First-principles data

formula	system	functional	Hf-F distance (bond that the reaction breaks) [Å]	Hf-F Mayer bond order (bond that the reaction breaks)	H-H distance (bond that the reaction breaks) [Å]	H-H Mayer bond order (bond that the reaction breaks)	Hf-H distance (bond that the reaction forms) [Å]	Hf-H Mayer bond order (bond that the reaction forms)
gas-phase adduct of HfHF3 with H2 preceding protonolysis to HfH2F2 and HF	singlet state	ωB97X-D3(BJ)	1.91	0.98	0.76	0.91	2.75	0.07